PET-OMat-S (machine-learned potential) gives Cr₅V (Cmmm) a modulus of rigidity (Hill average) of 100.7 GPa, an isotropic Young's modulus in the Voigt–Reuss–Hill (VRH) scheme of 261.5 GPa, a ν_VRH of 0.299, a polycrystalline longitudinal sound velocity of 6.935 km s⁻¹, a v_t (polycrystal) of 3.715 km s⁻¹ and an elastic-constant Debye temperature T_D of 542.6 K.

PET-OMat-S (machine-learned potential) predicts that CsRbZnFeH6 (P3m1) has a modulus of rigidity (Hill average) of 14.60 GPa, an isotropic Young's modulus in the Voigt–Reuss–Hill (VRH) scheme of 36.64 GPa, an elastic stiffness constant C11 of 43.75 GPa, an elastic stiffness constant C12 of 16.10 GPa, an elastic stiffness constant C13 of -4.80 GPa and an elastic stiffness constant C33 of 139.4 GPa.

PET-OMat-S (machine-learned potential) predicts that triuranium silicide (U₃Si) (I4/mmm) (relaxed from Fmmm) has a modulus of rigidity (Hill average) of 93.85 GPa, an isotropic Young's modulus in the Voigt–Reuss–Hill (VRH) scheme of 227.1 GPa, an elastic stiffness constant C11 of 294.6 GPa, an elastic stiffness constant C12 of 30.57 GPa, an elastic stiffness constant C13 of 69.64 GPa and an elastic stiffness constant C33 of 244.2 GPa. In experiments on U3Si (I4/mcm), the Young's modulus is 189.27 GPa (293 K).

MACE-MPA-0 (machine-learned potential) gives SnZnSr (P6̄m2) a modulus of rigidity (Hill average) of 24.58 GPa, an isotropic Young's modulus in the Voigt–Reuss–Hill (VRH) scheme of 60.31 GPa, an elastic stiffness constant C11 of 91.32 GPa, an elastic stiffness constant C12 of 36.06 GPa, an elastic stiffness constant C13 of 15.84 GPa and an elastic stiffness constant C33 of 43.68 GPa.

vdW-DF2 gives PtCuO2 (P2/m) (on the lattice of PtAgO2) a modulus of rigidity (Hill average) of 28.08 GPa, an isotropic Young's modulus in the Voigt–Reuss–Hill (VRH) scheme of 72.19 GPa, a ν_VRH of 0.286, a polycrystalline longitudinal sound velocity of 3.424 km s⁻¹, a v_t (polycrystal) of 1.876 km s⁻¹ and an elastic-constant Debye temperature T_D of 251.8 K.

EAM (force field) gives Ni₃Fe₇ (C2/m) a modulus of rigidity (Hill average) of 79.96 GPa, an isotropic Young's modulus in the Voigt–Reuss–Hill (VRH) scheme of 209.9 GPa, a ν_VRH of 0.313, a polycrystalline longitudinal sound velocity of 5.745 km s⁻¹, a v_t (polycrystal) of 2.999 km s⁻¹ and an elastic-constant Debye temperature T_D of 454.9 K. As measured, Fe0.7Ni0.3 (alloy, fcc, Fm-3m) has a longitudinal speed of sound of 4.65 km/s (polycrystal, 298 K, austenitic, 30% Ni, ultrasonic) and a transverse speed of sound of 2.69 km/s (polycrystal, 298 K, austenitic, 30% Ni, ultrasonic).

SevenNet-0 (machine-learned potential) gives MgZrNi2Sb2 (R3m) a modulus of rigidity (Hill average) of 31.77 GPa, an isotropic Young's modulus in the Voigt–Reuss–Hill (VRH) scheme of 86.38 GPa, an elastic stiffness constant C11 of 145.7 GPa, an elastic stiffness constant C12 of 81.80 GPa, an elastic stiffness constant C13 of 82.62 GPa and an elastic stiffness constant C33 of 135.6 GPa.

EAM (force field) predicts that Ag₆Co (R3̄m) has a modulus of rigidity (Hill average) of 36.26 GPa, an isotropic Young's modulus in the Voigt–Reuss–Hill (VRH) scheme of 98.11 GPa, an elastic stiffness constant C11 of 177.9 GPa, an elastic stiffness constant C12 of 88.26 GPa, an elastic stiffness constant C13 of 73.53 GPa and an elastic stiffness constant C33 of 174.6 GPa.

MACE-MPA-0 (machine-learned potential) predicts that NiGaSe2 (Amm2) has a modulus of rigidity (Hill average) of 16.04 GPa, an isotropic Young's modulus in the Voigt–Reuss–Hill (VRH) scheme of 44.35 GPa, a frequency of the highest optical mode at Γ in the computed cell of 264.5 1/cm, an E − E(I4̄2d ordering) of 38.00 meV/atom, a ν_VRH of 0.382 and a polycrystalline longitudinal sound velocity of 3.883 km s⁻¹.

MACE-MPA-0 (machine-learned potential) predicts that Cu₈Ni₂IrRu (I4/mmm) has a modulus of rigidity (Hill average) of 57.56 GPa, an isotropic Young's modulus in the Voigt–Reuss–Hill (VRH) scheme of 154.2 GPa, an elastic stiffness constant C11 of 216.1 GPa, an elastic stiffness constant C12 of 143.7 GPa, an elastic stiffness constant C13 of 140.6 GPa and an elastic stiffness constant C33 of 175.0 GPa.

MACE-MPA-0 (machine-learned potential) predicts that Y2SbTe (Fd-3m) has a modulus of rigidity (Hill average) of 30.44 GPa, an isotropic Young's modulus in the Voigt–Reuss–Hill (VRH) scheme of 77.42 GPa, a frequency of the highest optical mode at Γ in the computed cell of 165.1 1/cm, an E − E(R3̄m ordering) of -0.168 meV/atom, a ν_VRH of 0.272 and a polycrystalline longitudinal sound velocity of 4.039 km s⁻¹.

SevenNet-l3i5 (machine-learned potential) predicts that Mg₄SSeTe₂ (P4̄m2) has a modulus of rigidity (Hill average) of 15.38 GPa, an isotropic Young's modulus in the Voigt–Reuss–Hill (VRH) scheme of 40.61 GPa, an elastic stiffness constant C11 of 65.20 GPa, an elastic stiffness constant C12 of 20.90 GPa, an elastic stiffness constant C13 of 30.92 GPa and an elastic stiffness constant C33 of 44.57 GPa.

PET-OMat-S (machine-learned potential) predicts that FeAuSb4 (P2/m) has a modulus of rigidity (Hill average) of 31.01 GPa, an isotropic Young's modulus in the Voigt–Reuss–Hill (VRH) scheme of 80.91 GPa, a ν_VRH of 0.305, a polycrystalline longitudinal sound velocity of 3.571 km s⁻¹, a v_t (polycrystal) of 1.893 km s⁻¹ and an elastic-constant Debye temperature T_D of 219.4 K.

PET-OMAD-S (machine-learned potential) predicts that Al₂In₃P₃As₂ (R3m) has a modulus of rigidity (Hill average) of 31.72 GPa, an isotropic Young's modulus in the Voigt–Reuss–Hill (VRH) scheme of 82.01 GPa, an elastic stiffness constant C11 of 113.9 GPa, an elastic stiffness constant C12 of 44.54 GPa, an elastic stiffness constant C13 of 37.76 GPa and an elastic stiffness constant C33 of 125.5 GPa.

SevenNet-0 (machine-learned potential) predicts that Cd₇S₃Te₄ (R3m) has a modulus of rigidity (Hill average) of 11.00 GPa, an isotropic Young's modulus in the Voigt–Reuss–Hill (VRH) scheme of 30.12 GPa, an elastic stiffness constant C11 of 54.27 GPa, an elastic stiffness constant C12 of 30.05 GPa, an elastic stiffness constant C13 of 28.24 GPa and an elastic stiffness constant C33 of 64.21 GPa.

r2SCAN gives LaNiO6I (P312) a modulus of rigidity (Hill average) of 52.11 GPa, an isotropic Young's modulus in the Voigt–Reuss–Hill (VRH) scheme of 138.5 GPa, an elastic stiffness constant C11 of 222.8 GPa, an elastic stiffness constant C12 of 116.4 GPa, an elastic stiffness constant C13 of 92.55 GPa and an elastic stiffness constant C33 of 179.0 GPa.

SevenNet-0+D3(BJ) (machine-learned potential) predicts that Ag₂MgCaCs₂S₄ (C222) has a modulus of rigidity (Hill average) of 10.41 GPa, an isotropic Young's modulus in the Voigt–Reuss–Hill (VRH) scheme of 27.34 GPa, a ν_VRH of 0.314, a polycrystalline longitudinal sound velocity of 3.107 km s⁻¹, a v_t (polycrystal) of 1.619 km s⁻¹ and an elastic-constant Debye temperature T_D of 177.2 K.

SevenNet-0 (machine-learned potential) gives Fe₇Co (Fm3̄m) (remark: doubtful: the cell is unstable against strain in DFT) a modulus of rigidity (Hill average) of 32.89 GPa, an isotropic Young's modulus in the Voigt–Reuss–Hill (VRH) scheme of 91.39 GPa, an elastic stiffness constant C11 of 139.1 GPa, an elastic stiffness constant C12 of 136.8 GPa, an elastic stiffness constant C44 of 104.1 GPa and a ν_VRH of 0.389.

r2SCAN predicts that MnK₂Se₂ (Ibam) (remark: not the ground state) has a modulus of rigidity (Hill average) of 10.07 GPa, an isotropic Young's modulus in the Voigt–Reuss–Hill (VRH) scheme of 26.46 GPa, a largest local magnetic moment (spin contribution) of 4.428 Bohr magnetons, a ν_VRH of 0.314, a polycrystalline longitudinal sound velocity of 3.430 km s⁻¹ and a v_t (polycrystal) of 1.785 km s⁻¹.

PET-OMat-S (machine-learned potential) predicts that Rh7Co (Fm-3m) (remark: not the ground state) has a modulus of rigidity (Hill average) of 135.6 GPa, an isotropic Young's modulus in the Voigt–Reuss–Hill (VRH) scheme of 338.3 GPa, an elastic stiffness constant C11 of 351.6 GPa, an elastic stiffness constant C12 of 159.3 GPa, an elastic stiffness constant C44 of 170.6 GPa and a ν_VRH of 0.248.

PET-OMat-S (machine-learned potential) gives ZrNi7 (P-6m2) (on the lattice of NbNi7) a modulus of rigidity (Hill average) of 67.72 GPa, an isotropic Young's modulus in the Voigt–Reuss–Hill (VRH) scheme of 183.1 GPa, an elastic stiffness constant C11 of 297.1 GPa, an elastic stiffness constant C12 of 169.0 GPa, an elastic stiffness constant C13 of 142.9 GPa and an elastic stiffness constant C33 of 350.7 GPa.

PBEsol gives Pb₂STe (C2/m) a modulus of rigidity (Hill average) of 27.27 GPa, an isotropic Young's modulus in the Voigt–Reuss–Hill (VRH) scheme of 69.28 GPa, a ΔE relative to P4/mmm of -54.17 meV/atom, a ν_VRH of 0.270, a polycrystalline longitudinal sound velocity of 3.253 km s⁻¹ and a v_t (polycrystal) of 1.825 km s⁻¹.

PBEsol gives Zr₃PtS₆Se₂ (R3̄m) a modulus of rigidity (Hill average) of 22.83 GPa, an isotropic Young's modulus in the Voigt–Reuss–Hill (VRH) scheme of 57.75 GPa, an elastic stiffness constant C11 of 77.07 GPa, an elastic stiffness constant C12 of 23.50 GPa, an elastic stiffness constant C13 of 22.38 GPa and an elastic stiffness constant C33 of 78.01 GPa.

GFN1-xTB (tight binding) predicts that Al₃GaBP₅ (R3m) has a modulus of rigidity (Hill average) of 38.83 GPa, an isotropic Young's modulus in the Voigt–Reuss–Hill (VRH) scheme of 100.5 GPa, an elastic stiffness constant C11 of 132.7 GPa, an elastic stiffness constant C12 of 60.93 GPa, an elastic stiffness constant C13 of 44.61 GPa and an elastic stiffness constant C33 of 164.9 GPa.

EAM (force field) predicts that Pt₁₂WMg₃ (P4/mmm) has a modulus of rigidity (Hill average) of 42.78 GPa, an isotropic Young's modulus in the Voigt–Reuss–Hill (VRH) scheme of 119.8 GPa, an elastic stiffness constant C11 of 235.6 GPa, an elastic stiffness constant C12 of 182.7 GPa, an elastic stiffness constant C13 of 182.5 GPa and an elastic stiffness constant C33 of 235.9 GPa.

MACE-MPA-0 (machine-learned potential) gives InGa4Al2As7 (R3m) a modulus of rigidity (Hill average) of 29.51 GPa, an isotropic Young's modulus in the Voigt–Reuss–Hill (VRH) scheme of 76.90 GPa, an elastic stiffness constant C11 of 114.0 GPa, an elastic stiffness constant C12 of 45.09 GPa, an elastic stiffness constant C13 of 36.10 GPa and an elastic stiffness constant C33 of 123.5 GPa.

SevenNet-0 (machine-learned potential) predicts that PtCo3Si8 (Cmmm) has a modulus of rigidity (Hill average) of 9.97 GPa, an isotropic Young's modulus in the Voigt–Reuss–Hill (VRH) scheme of 29.26 GPa, a ν_VRH of 0.467, a polycrystalline longitudinal sound velocity of 5.197 km s⁻¹, a v_t (polycrystal) of 1.286 km s⁻¹ and an elastic-constant Debye temperature T_D of 182.8 K.

PET-MAD-S 1.6 (machine-learned potential) gives Bi₆Se₅ (C2/m) a modulus of rigidity (Hill average) of 12.99 GPa, an isotropic Young's modulus in the Voigt–Reuss–Hill (VRH) scheme of 34.57 GPa, a ν_VRH of 0.331, a polycrystalline longitudinal sound velocity of 2.488 km s⁻¹, a v_t (polycrystal) of 1.250 km s⁻¹ and an elastic-constant Debye temperature T_D of 134.4 K.

MACE-MPA-0 (machine-learned potential) predicts that Cu₇Cr (Fm3̄m) has a modulus of rigidity (Hill average) of 43.77 GPa, an isotropic Young's modulus in the Voigt–Reuss–Hill (VRH) scheme of 117.7 GPa, an elastic stiffness constant C11 of 150.1 GPa, an elastic stiffness constant C12 of 113.6 GPa, an elastic stiffness constant C44 of 77.59 GPa and a ν_VRH of 0.344.

LDA gives Cd₂SeTe (Pmn2₁) a modulus of rigidity (Hill average) of 15.81 GPa, an isotropic Young's modulus in the Voigt–Reuss–Hill (VRH) scheme of 42.91 GPa, a ν_VRH of 0.357, a polycrystalline longitudinal sound velocity of 3.475 km s⁻¹ and a v_t (polycrystal) of 1.638 km s⁻¹.

PET-OMat-S (machine-learned potential) gives Al₂InVSr₂S₈ (P4̄2m) a modulus of rigidity (Hill average) of 15.37 GPa, an isotropic Young's modulus in the Voigt–Reuss–Hill (VRH) scheme of 39.64 GPa, an elastic stiffness constant C11 of 48.87 GPa, an elastic stiffness constant C12 of 18.01 GPa, an elastic stiffness constant C13 of 16.56 GPa and an elastic stiffness constant C33 of 92.73 GPa.

GFN1-xTB (tight binding) gives Sn₅SiGe₆ (P3m1) a modulus of rigidity (Hill average) of 22.41 GPa, an isotropic Young's modulus in the Voigt–Reuss–Hill (VRH) scheme of 60.02 GPa, an elastic stiffness constant C11 of 92.07 GPa, an elastic stiffness constant C12 of 49.62 GPa, an elastic stiffness constant C13 of 42.57 GPa and an elastic stiffness constant C33 of 107.3 GPa.